First-principles data

a hole in corundum Al2O3 at strains of +1% and −2% by HSE with exact exchange tuned to Koopmans' condition for each design -> energy gain upon self-trapping 0.645 eV, optical ionisation energy 2.48 eV, residual energy after hole removal 0.000 eV
excess hole in strained corundum-type Ga2O3 (ε = 0%, −1.2%) by our DFT code (PBEsol+U) -> energy gain upon self-trapping 0.985 eV, hopping energy barrier ΔE_hop 0.498 eV, optical ionisation energy 2.68 eV
a hole in rutile SnO2 at strains of +1.3% and +1.3% by HSE with exact exchange tuned to Koopmans' condition for each design -> energy gain upon self-trapping 0.306 eV, hopping energy barrier ΔE_hop 0.335 eV, optical ionisation energy 1.70 eV, residual energy after hole removal 0.000 eV
excess hole in strained corundum-type In2O3 (ε = +0.7%, 0%) by VASP (tuned hybrid, single points) -> energy gain upon self-trapping 0.442 eV, hopping energy barrier ΔE_hop 0.251 eV, optical ionisation energy 1.70 eV
h⁺ in MgO at +0.5% and 0% strain by HSE with exact exchange tuned to Koopmans' condition for each design -> energy gain upon self-trapping 0.358 eV, hopping energy barrier ΔE_hop 0.0932 eV, optical ionisation energy 1.75 eV, residual energy after hole removal 0.000 eV
h⁺ in HfSiO4 (zircon structure) at −2.5% and +2% strain by our DFT code (PBEsol with a tuned U) -> energy gain upon self-trapping 0.253 eV, hopping energy barrier ΔE_hop 0.385 eV, optical ionisation energy 1.84 eV